Computed values

HfSiO4 (hafnium orthosilicate) (I4_1/amd), silicon-site palladium by r²SCAN => Bader charge of the Pd atom (defect charge +2) 1.58 e, Bader charge of the Pd atom (defect charge +1) 1.52 e, Bader charge of the Pd atom (defect charge 0) 1.37 e, Bader charge of the Pd atom (defect charge -1) 1.22 e, Bader charge of the Pd atom (defect charge -2) 0.93 e, Bader charge of the Pd atom (defect charge -3) 0.56 e
ordered Ga0.75Al0.25P (P-43m), aluminum-site palladium, an ordered alloy by r²SCAN (remark: this charge state isn't settled) => Bader charge of the Pd atom (defect charge +1) 0.01 e, Bader charge of the Pd atom (defect charge 0) 0.03 e, Bader charge of the Pd atom (defect charge -1) -0.03 e
B-tantala, tantalum-site palladium by r²SCAN (remark: this charge state isn't settled) => Bader charge of the Pd atom (defect charge +3) 1.65 e, Bader charge of the Pd atom (defect charge +2) 1.76 e, Bader charge of the Pd atom (defect charge +1) 1.70 e, Bader charge of the Pd atom (defect charge 0) 1.67 e, Bader charge of the Pd atom (defect charge -1) 1.65 e, Bader charge of the Pd atom (defect charge -2) 1.43 e